DFT results

| Crystal | Symmetry | Theory | Enthalpy of mixing ΔH_mix from the Cm end members InGaAl₂O₆ and ScGaAl₂O₆ [meV per atom] |
|---|---|---|---|
| ScInGa₂Al₄O₁₂ | P1 | DFT (PBEsol) | 2.002 |